Simulation summary

Q: What does HSE06 with spin–orbit coupling give for substitutional S on Ge site 3 (4 Ti and 3 Si neighbors) in the amorphous Ti0.50(Si,Ge)0.50 contact film on Si0.5Ge0.5 (wide sample 3)?
A: The segregation energy from the bulk is -2.30 eV and the shift of the electron barrier is -0.0468 eV.

Q: What does r2SCAN (VASP, relaxed) give for sample 10 of the junction between amorphous Ti0.50Si0.50 and the underlying Si with one Ga atom in an interstice of the film (site 1, coordination shell of 2 Ti and 8 Si)?
A: The segregation energy from the bulk is -0.501 eV, the shift of the electron barrier is 0.0303 eV and the volume added by the dopant is 4.26 Å³.

Task: estimate the r2SCAN (VASP, relaxed, arrangements: 3) result for carbon diffusing via Si⁰–Si³⁺–O at the SiO2/Si(110) interface strained by -7.0% (model A, entry 8: d(Si–Si) = 2.34 Å, ∠Si–O–Si = 134°).
Answer: formation energy relative to the atom in crystalline Si 1.58 eV and energy change in the hop 2.86 eV

Task: estimate the r2SCAN (VASP, relaxed) result for the arsenic dopant replacing silicon at site 1 of atomic plane 4 (coordinated by 4 Si) at the interface between silicon and amorphous Ti0.50Si0.50, wide sample 8.
Answer: segregation energy from the bulk -0.639 eV, shift of the electron barrier -0.221 eV and volume added by the dopant 1.28 Å³

Q: What does PET-MAD (a learned potential) give for the Cu Σ5(310) GB with interstitial C (site 1) in a 2× supercell?
A: The segregation energy per defect is -0.736 eV and the excess volume is 0.377 Å.

Q: What does a tunnelling model on r2SCAN (VASP, unrelaxed) give for the amorphous Ti0.33(Si,Ge)0.67 contact to Si0.5Ge0.5 with Ge replaced by Ga at film site 6 (neighbouring atoms 3 Ti, 1 Ge and 2 Si, sample 3)?
A: The log10 of the contact resistivity in Ω cm² is -8.93.

Q: What does PET-MAD (a learned potential) give for the O-doped Ru (10-15) GB (interstitial site 1)?
A: The segregation energy per defect is -1.84 eV and the excess volume is 0.427 Å.

Task: estimate the DFT-r2SCAN result for a Σ27(115) grain boundary in Cu with S in hole 1, in a 3-fold cell.
Answer: segregation energy per defect -0.795 eV, boundary energy 0.55 J/m², excess volume 0.570 Å and specific resistance 0.4097 fΩ m²

Task: estimate the HSE06 (our DFT code) result for oxygen adsorbed on a single atomic layer of aluminum on silver (111) (remark: may be unconverged).
Answer: change in work function at 1/4 ML 0.026 eV

Q: What does PET-MAD (a learned potential, unrelaxed) give for Sb for Si in plane 1 (site 4, with 2 Ti and 2 Si as neighbours) at a contact of amorphous Ti0.50Si0.50 on Si, sample 8?
A: The segregation energy from the bulk is -1.66 eV.

Task: estimate the DFT-r2SCAN result for the (510) Σ13 coincidence-site-lattice boundary of tungsten with an interstitial boron atom in hole 1.
Answer: segregation energy per defect -4.61 eV, excess volume 0.360 Å and specific resistance 1.005 fΩ m²

Task: estimate the r2SCAN (Psi4) result for the SiHCl + H3Ge–OH insertion reaction.
Answer: binding energy of the complex 80.78 kJ/mol, insertion barrier -67.63 kJ/mol and reaction energy -295.87 kJ/mol

Q: What does PET-MAD (a learned potential) give for Mg hopping along O-Si⁴⁺-O in amorphous SiO2, model A (around 111: Si-O-Si 150° and 136°) with charge +2?
A: The formation energy relative to the atom in crystalline Si and a host with the same charge is 1.30 eV and the energy change in the hop is -2.94 eV.

Task: estimate the r2SCAN (PySCF) result for the SnHF + H3Si–PH2 insertion reaction.
Answer: binding energy of the complex 65.46 kJ/mol, insertion barrier 72.83 kJ/mol and reaction energy -72.45 kJ/mol

Task: estimate the CCSD(T) (PySCF, jul-cc-pV(D+d)Z) result for the AlH + Cl3Si–OH insertion reaction.
Answer: binding energy of the complex 18.50 kJ/mol, insertion barrier 18.53 kJ/mol and reaction energy -145.87 kJ/mol

Task: estimate the PET-MAD (a learned potential) result for Si hopping along O-Si⁴⁺-O in amorphous SiO2, model A (around 79: Si-O-Si 137° and 138°) at -3.0% strain.
Answer: energy change in the hop 0.453 eV and migration barrier 1.52 eV

Q: What does ωB97M-V (Psi4, def2-TZVPD) give for the SiHCl + H3Si–SiH3 insertion reaction?
A: The insertion barrier is 18.38 kJ/mol, the reaction energy is -176.42 kJ/mol and the singlet-triplet gap of the attacker is 159.93 kJ/mol.

Q: What does PET-MAD (a learned potential) give for oxygen adsorbed on a single atomic layer of iridium on molybdenum (110)?
A: The O adsorption energy at 1/4 ML is -2.64 eV, the O adsorption energy from 1/4 to 1/2 ML is -2.22 eV, the O adsorption energy from 1/2 to 1 ML is -1.66 eV and the upright O vibration at 1/4 ML is 381 cm⁻¹.

Task: estimate the r2SCAN (VASP, unrelaxed) result for As in a void of the film (site 1, with 3 Ti and 5 Ge as neighbours) at a contact of amorphous Ti0.50Ge0.50 on Ge, sample 1.
Answer: segregation energy from the bulk 0.595 eV and shift of the electron barrier -0.0695 eV

Task: estimate the PET-MAD (a learned potential) result for Pb hopping along O-Sn(for Si⁴⁺)-O at a Si(110)/SiO2 interface, model D (around 28: Si-O-Si 158° and 135°).
Answer: formation energy relative to the atom in crystalline Si -3.01 eV and migration barrier 2.85 eV

Task: estimate the PET-MAD (a learned potential) result for germanium diffusion via Si⁰–Si²⁺–O at the +0.6% strained Si(001)/SiO2 interface (model A, entry 3, d(Si–Si) = 2.40 Å, ∠Si–O–Si = 126°).
Answer: energy change in the hop 0.0186 eV and migration barrier 0.797 eV

Task: estimate the PET-MAD (a learned potential) result for N migration along Si¹⁺–B_O–Si⁴⁺ at the Si(110)/SiO2 interface under +5.0% strain (model A, across site 34, ∠Si–O–Si = 164°).
Answer: energy change in the hop -1.31 eV and migration barrier 1.47 eV

Q: What does HSE06 with spin–orbit coupling give for B substituting for Si in plane 4 (site 4, 4 Si neighbors) at the a-Ti0.50Si0.50/Si interface, sample 14?
A: The segregation energy from the bulk is -0.811 eV and the shift of the electron barrier is 0.580 eV.

Q: What does r2SCAN (our DFT code, free layers: 2, k points: 12, layers: 4) give for oxygen on a monolayer of Al on Mg(0001) at -1.5% strain?
A: The O adsorption energy at 1/4 ML is -4.39 eV and the O adsorption energy from 1/4 to 1/2 ML is -4.67 eV.